According to DFT-LDA, oxygen-deficient ferroelectric o-phase HfO2 (Pca2_1), uncompensated, O-site vacancy fraction 1.56% (film orientation: (001), biaxial strain: -2%, cell: Hf32O63, single domain, long axis: 1, polarization direction (fluorite reference): 3) (remark: not checked against measurements) has a stiffness matrix element C44 of 99 GPa, a stiffness matrix element C55 of 112 GPa and a stiffness matrix element C66 of 161 GPa.

At the r²SCAN on r²SCAN+rVV10 geometries level, an N atom (bonded to H and 2 C, and to Al of the surface) of intact adsorbed HNMe2 on amorphous Al2O3 with 7.2 F atoms/nm² (θ = 0.90 nm⁻²) (remark: one small patch, and a learned potential made the glass; the surface is metastable, as it has a lower form) shows a Bader charge on N in the ground state of -1.29 e, a Bader charge of N with the core hole (hole charge included) of -1.24 e and an adsorbate's uptake of Bader electrons in response to core ionisation (overstates the charge transfer) of 0.11.